reaction H2* + O* → OH* + H* on Si-terminated Mo3Si(110) precovered with 14.8 O per nm², periodic surface cell of 1.35 square nanometres | harmonic transition-state theory on rev-vdW-DF2 (remark: this method missed its lab check on clean surfaces' barriers; the surface itself rearranges; the layer rearranges into a higher form than its reference, and a lower one may exist; the layer has a lower arrangement that the search missed; may be too fast, as any rise to the separated fragments isn't counted) | log10 of the reverse rate constant in s⁻¹ at 300 °C, per site at unit coverages -10.4